Formula & System & Method & Remark & Energy of the activated complex relative to the reactant in the gas phase [eV] \\
\hline
the reaction HCOOH* → COOH* + H* on Mo(110) precovered with 2.9 (CH3)3CN per nm² & 1.75 nm² cell & rev-vdW-DF2 & this method missed its lab check on clean surfaces' barriers; any barrier to entering the layer is left out & -1.10 \\